| Compound | Symmetry | Case | Method | Remark | ²⁹Si a_iso [MHz] | Silicon-29 dipolar hyperfine coupling constant (A∥ − A_iso)/2 [MHz] |
|---|---|---|---|---|---|---|
| 4H-SiC | P63mc | P on Si's site next to Sc on Si's site, 4H polytype, charge +1, spin 1/2, on the quasi-cubic site of Si and the quasi-cubic site of Si, about C1 symmetry, nucleus: Si with 4 C at 1.86 to 1.88 Å, 1.86 Å from the atom with the most spin | hybrid DFT (HSE06) | the isotropic part lacks core polarization | 28.8 | -1.00 |
| Si | - | Bi_{Si}-v_{Si} complex, charge 0, spin 1/2, about Cs symmetry, nucleus: Si with 3 Si at 2.34 to 2.36 Å, with the most spin, mean of 2 alike | hybrid DFT (HSE06) | the ground state is unsure; may be spin-contaminated; the isotropic part lacks core polarization | -283 | -50.0 |